Calculated properties

hydroxylated monoclinic HfO2(-111) surface (2.3 terminal OH/nm², 2.3 bridging OH/nm²), Cl atom (bonded to Hf of the surface; accepting an H bond from O) of reacted SiMe3Cl (split into C3H9Si (on O) and Cl (on Hf)), adsorption density 0.76 nm⁻²; HSE06 ΔSCF on r2SCAN+rVV10 geometries (remark: not checked against measurements; other products may be lower); core-level shift (CLS) of Cl 2p3/2 with respect to Cl bound to Si in the free chlorotrimethylsilane molecule -2.10 eV